Formula  Space group  Functional  Energy of formation [eV/atom]  expt.
TlSbO$_{3}$  R$\bar{3}$, rhombohedral  rev-vdW-DF2  -1.32  -
PtPbBi  P213  r²SCAN+rVV10  -0.19  -
Cu$_{2}$LaSrO$_{6}$  R32, rhombohedral  r2SCAN meta-GGA  -1.92  -
Rb2O  P-3m1  r²SCAN+rVV10  -1.06  Rb2O (Fm-3m): formation enthalpy -78.9 kcal/mol (marked doubtful in source)
TlPdRa  C2/m, monoclinic  r2SCAN meta-GGA  -0.47  -
ThYH$_{4}$  P4/mmm, tetragonal  r²SCAN+rVV10  -0.71  -
Sc$_{2}$PI$_{2}$  R$\bar{3}$m, rhombohedral  vdW-DF3-opt2  -1.45  -
CaSiN2  P212121  r2SCAN meta-GGA  -1.43  -
orthorhombic erbium iron germanide (ErFe4Ge2)  Pnnm  r2SCAN meta-GGA  -0.30  -
TiNiSr$_{2}$O$_{6}$  Fm$\bar{3}$m, cubic  r²SCAN+U  -2.60  -
Co$_{4}$Nb$_{3}$As$_{4}$  Cmm2, orthorhombic  r2SCAN meta-GGA  -0.42  -
Nd$_{4}$N$_{2}$Se$_{3}$  C2/m, monoclinic  r2SCAN meta-GGA  -2.01  -
Pt$_{2}$LuCa  Pm$\bar{3}$m, cubic  r2SCAN meta-GGA  -1.17  -
CuHfGe$_{2}$  P4/nmm, tetragonal  r2SCAN meta-GGA  -0.42  -
Ac$_{4}$Ra$_{3}$O$_{9}$  R3, rhombohedral  r2SCAN meta-GGA  -3.15  -
NaAl(CO3)2  R-3  r2SCAN meta-GGA  -2.09  -
Mn$_{2}$B  I4/mcm, tetragonal  DFT (PBE)  -0.39  formation enthalpy -91.6 kJ/mol (tetragonal, 298 K)
NbMgN$_{2}$  I4$_{1}$/amd, tetragonal  r2SCAN meta-GGA  -1.25  -
SnInRh$_{2}$La$_{2}$Ge$_{2}$  Immm, orthorhombic  r2SCAN meta-GGA  -0.84  -
HfSrS$_{2}$  P6$_{3}$/mmc, hexagonal  r2SCAN meta-GGA  -1.84  -
ScCuSn  P63mc  r2SCAN meta-GGA  -0.59  -
Rh$_{2}$LaB$_{2}$  Fddd, orthorhombic  r2SCAN meta-GGA  -0.76  -
Ni$_{2}$LaGe$_{2}$  I4/mmm, tetragonal  DFT (PBEsol)  -0.73  -
Sc$_{2}$LiPo$_{2}$Te$_{2}$  P$\bar{3}$m1, trigonal  r²SCAN+rVV10  -1.10  -